{"compound": "Ag2SeS4", "space_group": "C2", "method": "DFT-PBE", "volume per atom [Å3/atom]": 27.2}